According to rev-vdW-DF2 with HSE06 band edges, Rh on Al's site in α-Al2O3 (R-3c) (with the pure elements as reservoirs) (remark: not checked against measurements) has a formation energy with Fermi level in mid gap of 6.71 eV and a most stable charge with Fermi level in mid gap of 0.00 e.
At the optB88-vdW//rev-vdW-DF2 level, CH2C(CH)CH2 adsorbed on the Ru (10-15) facet (remark: the same calculation in rev-vdW-DF2 missed its lab check) shows a formation energy (against CH4(g) and H2(g)) of 2.40 eV.